Computed values

Ga3Lu2La3O12 (Ia-3d) by an independent-particle absorption spectrum (r2SCAN, shifted to HSE06's gap) -> refractive-index anisotropy Δn at 589 nm (when below the direct energy gap) 0.000, real part of the refractive index at 589 nm (provided the direct gap exceeds the photon energy) 1.94, calculated absorption onset offset E_onset − Eg 0.03 eV, Δn(589 nm) 0.000, RI at 589 nm 1.944
Mo3Si4 (I4/mmm) by r²SCAN -> r2SCAN square-wire resistivity ρ (w = 8 nm, T = 300 K, any SOC correction included) 76.6 μΩ-cm, Drude relaxation time at room temperature (r2SCAN, with any spin-orbit correction) 23.6 fs, ρph(77 K) from Ziman's formula (r2SCAN, with any SOC correction) 3.18 μΩ-cm, r²SCAN intraband plasma frequency with spin-orbit coupling correction, if any 2.35 eV, relative temperature coefficient of the electron-phonon resistivity, d(ln ρ)/dT, at room temperature 0.406 % per K, maximum-to-minimum directional resistivity ratio from r2SCAN with any spin-orbit coupling correction 1.10
Li2ZnF4 (C2/m), (11-1) surface by r²SCAN -> surface energy σ 0.5 J m-2
RuNi3Si4 (Pm) by r²SCAN -> heat of formation -0.5 eV/atom
AgYSb (F-43m), (2 1 1) facet by r2SCAN+rVV10 -> surface energy σ 0.7 J m-2
Zr3Al2N (P4132), (211) surface by r²SCAN -> surface energy σ 1.9 J m-2
MoY3O6 (R-3) by HSE -> maximum local moment m_max 1.76 μ_B, saturation magnetisation μ_0M_s 0.00 T, lowest energy among non-FM spin configurations, referenced to FM -2 meV per magnetic atom
HgCu2CaBa2O6 (Hg1212) by r²SCAN -> volume per atom 16 Å³/atom
GaPtSm (Pnma) by anisotropic Eliashberg theory in r2SCAN -> r2SCAN superconducting critical temperature from the anisotropic Eliashberg equations 1.4 K
Al9Fe2 (P21/c), (1 0 2) facet by r²SCAN -> surface energy σ 1.4 J m-2
Ir2Mo (Immm) by r²SCAN -> net magnetization 0.0 μB/atom
Pt4Ho (Cmmm), (1 3 1) facet by r²SCAN -> surface energy σ 1.8 J m-2
Al9Rh3Nd2 (Cmcm) by GGA-PBEsol -> volume per atom 17 Å³/atom
CuSbAs2 (Pmn21) by r²SCAN -> r2SCAN resistivity of a square wire of width 8 nm at room temperature 97.2 μΩ-cm
Sb3Se2 (R-3m) by r2SCAN+rVV10 -> ħω_p,a 4.12 eV, b-axis plasma frequency 4.12 eV, plasma frequency along the c axis 4.14 eV, largest principal plasma frequency 4.14 eV
Zr3Te2 (I4/mmm) by Eliashberg theory (on r2SCAN's linear response, with PBEsol's spin-orbit correction) -> linear specific heat coefficient γel (r2SCAN, incl. any SOC correction) 5.82 mJ/(mol K²), r2SCAN superconducting critical temperature from the anisotropic Eliashberg equations with any spin–orbit coupling (SOC) correction applied 0.3 K, electron-phonon mass enhancement parameter λ at the r2SCAN level, after any spin-orbit coupling correction 0.33, isotropic Eliashberg Tc (r2SCAN, SOC-corrected where applicable) 0.0 K, product λ⟨ω²⟩ of EPC constant and mean square phonon frequency 68.5 meV², r2SCAN logarithmically averaged phonon energy ħω_log, with the spin-orbit coupling correction if any 12.1 meV